* Cs2 H4 Mg1 (I4/mmm, no. 139), +2.4% biaxial strain in (100), no Poisson relaxation: DFT-PBEsol static dielectric constant 9.4
* SrTiIrGa (F-43m): DFT-PBEsol (remark: doubtful) static dielectric constant 58.3
* Br4 Cu2 K1 Li1 (I222, no. 23): DFT-r2SCAN static dielectric constant 6.8
* Ga2 Ge1 Mg1 O6 (R3, no. 146): DFT-PBEsol static dielectric constant 13.0
* Al1 Be2 Cu1 Te4 (I-42m, no. 121): DFT-r2SCAN static dielectric constant 9.2
* Mg2ZnCdSe4 (Cm): DFT-PBEsol static dielectric constant 8.8
* C1 Cu1 N1 Se1 (P6₃mc, no. 186), at the lattice parameters of CuCNS: DFT-PBEsol static dielectric constant 6.8
* RbPtO6Cl (P312), +1% uniaxial strain along [0001]: DFT-PBEsol static dielectric constant 9.3